1. MgSiO3 with an amorphous structure, one Kr atom, at one cell's bottleneck, in a ring of 4 Mg, 3 Si and 7 O atoms, centred 1.56 Å from the nearest atom of the undisturbed glass, closest contact Kr to O 2.58 Å: r2SCAN+rVV10 (remark: not checked against measurements; a learned potential made the glass; bonds of the glass change; a lower path may be missing) permeation barrier (highest point on the lowest-barrier path through the glass, relative to the free gas) 3.89 eV, diffusion energy barrier ΔE_diff (top of the easiest pathway through the glass, with the lowest-energy site as zero) 3.13 eV, zero-point contribution to the permeation barrier 0.02 eV
2. SnO2 with an amorphous structure, one H2 molecule, at one cell's bottleneck, in a ring of 4 Sn and 4 O atoms, centred 1.57 Å from the nearest atom of the undisturbed glass, closest contact H to O 1.82 Å: PBE0-D3(BJ) on r2SCAN+rVV10 geometries (remark: not checked against measurements; a learned potential made the glass; bonds of the glass change; for the intact gas, which may also react with the glass) permeation barrier (highest point on the lowest-barrier path through the glass, relative to the free gas) 1.85 eV, diffusion energy barrier ΔE_diff (top of the easiest pathway through the glass, with the lowest-energy site as zero) 1.79 eV
3. amorphous Hf2Si2O5N2, one triplet O2 molecule, at one cell's bottleneck, centred 1.23 Å from the nearest atom of the undisturbed glass, closest contact O to Hf 2.16 Å: r2SCAN+rVV10 (remark: not checked against measurements; a learned potential made the glass; bonds of the glass change; the search can miss sites where the gas takes an electron or reacts; for the intact gas, which may also react with the glass; what the saddle joins is unconfirmed; the gas is partly an ion, which semilocal DFT favours; some of the gas's spin passes to the glass; the top is approximate, as no saddle converged) permeation barrier (highest point on the lowest-barrier path through the glass, relative to the free gas) 2.26 eV, diffusion energy barrier ΔE_diff (top of the easiest pathway through the glass, with the lowest-energy site as zero) 2.79 eV, zero-point contribution to the permeation barrier 0.05 eV
4. TiSi2O6 with an amorphous structure, one H2O molecule, at one cell's bottleneck, in a ring of 3 Ti, 6 Si and 9 O atoms, centred 2.05 Å from the nearest atom of the undisturbed glass, closest contact H to O 1.85 Å: PBE0-D3(BJ) on r2SCAN+rVV10 geometries (remark: not checked against measurements; a learned potential made the glass; bonds of the glass change; a lower path may be missing) permeation barrier (highest point on the lowest-barrier path through the glass, relative to the free gas) 0.34 eV, diffusion energy barrier ΔE_diff (top of the easiest pathway through the glass, with the lowest-energy site as zero) 1.82 eV
5. MgAl2O4 with an amorphous structure, one He atom, at one cell's bottleneck, in a ring of 3 Al, 1 Mg and 4 O atoms, centred 1.79 Å from the nearest atom of the undisturbed glass, closest contact He to Al 1.87 Å: r2SCAN on r2SCAN+rVV10 geometries (remark: not checked against measurements; a learned potential made the glass) permeation barrier (highest point on the lowest-barrier path through the glass, relative to the free gas) 1.77 eV, diffusion energy barrier ΔE_diff (top of the easiest pathway through the glass, with the lowest-energy site as zero) 1.68 eV
6. amorphous Na2Si2O5, one triplet O2 molecule, at one cell's bottleneck, in a ring of 3 Na, 3 Si and 6 O atoms, centred 1.8 Å from the nearest atom of the undisturbed glass, closest contact O to Na 2.35 Å: rev-vdW-DF2 on r2SCAN+rVV10 geometries (remark: not checked against measurements; a learned potential made the glass; bonds of the glass change; the search can miss sites where the gas takes an electron or reacts; one of the path's saddles is unconfirmed, so the barrier may be too low) permeation barrier (highest point on the lowest-barrier path through the glass, relative to the free gas) 0.87 eV, diffusion energy barrier ΔE_diff (top of the easiest pathway through the glass, with the lowest-energy site as zero) 0.89 eV
7. amorphous Y2Si2O7, one H2O molecule: PBE0-D3(BJ) on r2SCAN+rVV10 geometries (remark: not checked against measurements; a learned potential made the glass; for the intact gas, which may also react with the glass; in some cells the gas reacts beyond the saddle, or a lower path may be missing, or what the saddle joins is unconfirmed, or the barrier is only a lower bound for its path, or one of the path's saddles is unconfirmed, so the barrier may be too low, or the top is approximate, as no saddle converged) median activation energy of permeability for 5 model cells (peak of the lowest-barrier path across the glass, gas-phase reference) 1.14 eV, migration barrier from the lowest-energy site to the highest saddle point on the most favorable path through the glass, median across 5 simulation cells 2.36 eV
8. amorphous As2Se3, one CO2 molecule, at one cell's bottleneck, centred 2.23 Å from the nearest atom of the undisturbed glass, closest contact C to As 2.92 Å: r2SCAN on r2SCAN+rVV10 geometries (remark: not checked against measurements; a learned potential made the glass; a lower path may be missing) permeation barrier (highest point on the lowest-barrier path through the glass, relative to the free gas) 1.29 eV, diffusion energy barrier ΔE_diff (top of the easiest pathway through the glass, with the lowest-energy site as zero) 1.15 eV
9. GeS2 with an amorphous structure, one Cl2 molecule, bottleneck geometry for a single cell: centre to nearest atom of the empty glass 2.57 Å, shortest guest–glass separation Cl···S 2.83 Å: PBE0-D3(BJ) on r2SCAN+rVV10 geometries (remark: not checked against measurements; a learned potential made the glass; for the intact gas, which may also react with the glass) permeation barrier (highest point on the lowest-barrier path through the glass, relative to the free gas) 0.52 eV, diffusion energy barrier ΔE_diff (top of the easiest pathway through the glass, with the lowest-energy site as zero) 1.13 eV
10. Zr2Al2O7 with an amorphous structure, one N2 molecule, at one cell's bottleneck, in a ring of 3 Al, 2 Zr and 5 O atoms, centred 1.27 Å from the nearest atom of the undisturbed glass, closest contact N to O 2.07 Å: PBE0-D3(BJ) on r2SCAN+rVV10 geometries (remark: not checked against measurements; a learned potential made the glass; bonds of the glass change; for the intact gas, which may also react with the glass; the gas is partly an ion, which semilocal DFT favours; one of the path's saddles is unconfirmed, so the barrier may be too low; a lower path may be missing) permeation barrier (highest point on the lowest-barrier path through the glass, relative to the free gas) 5.11 eV, diffusion energy barrier ΔE_diff (top of the easiest pathway through the glass, with the lowest-energy site as zero) 2.32 eV
11. GeSe2 with an amorphous structure, one CH4 molecule, bottleneck geometry for a single cell: centre to nearest atom of the empty glass 1.84 Å, shortest guest–glass separation H···Se 2.52 Å: r2SCAN+rVV10 (remark: not checked against measurements; a learned potential made the glass; the gas only turns or shifts at the saddle; the barrier is only a lower bound for its path; a lower path may be missing) permeation barrier (highest point on the lowest-barrier path through the glass, relative to the free gas) 0.99 eV, zero-point contribution to the permeation barrier 0.08 eV
12. SiN:H (Si-rich, amorphous, H content 13 at.%, model Si52N56H16), one N2 molecule, at one cell's bottleneck, in a ring of 8 Si and 6 N atoms, centred 1.22 Å from the nearest atom of the undisturbed glass, closest contact N to H 2.03 Å: r2SCAN+rVV10 (remark: not checked against measurements; the glass is a bond-switching model; for the intact gas, which may also react with the glass) permeation barrier (highest point on the lowest-barrier path through the glass, relative to the free gas) 3.14 eV, diffusion energy barrier ΔE_diff (top of the easiest pathway through the glass, with the lowest-energy site as zero) 3.15 eV, zero-point contribution to the permeation barrier 0.06 eV